DFT results

Q: What does GGA-PBEsol give for MgAl2O4 (R3m) (-3.6% uniaxial strain along [11-20], other dimensions held)?
A: The energy relative to the unstrained cell is 14.35 meV/atom and the uniaxial stress, positive in tension is -13.84 GPa.

Q: What does HSE06 hybrid DFT give for CrVO4-type InVO4 (under biaxial strain of +2% in the (001) plane)?
A: The calculated band gap is 4.7 eV.

Task: estimate the MACE-MPA-0 (machine-learned potential) result for Ti2V2C3 (R3m).
Answer: elastic constant C44 6.47 GPa and Poisson's ratio (Hill average) 0.411

In experiments on Eu (bcc, Im-3m), the ordered moment is 5.9 μB (for Eu, helicoidal structure).
Task: estimate the WC result for Eu (P6_3/mmc).
Answer: density of states within about 0.2 eV of the Fermi level 1.515 states/eV per atom, mean Fermi velocity 2.976 10⁵ m/s, spin polarisation near the Fermi level 26.64 % and largest spin moment on one atom 6.847 μB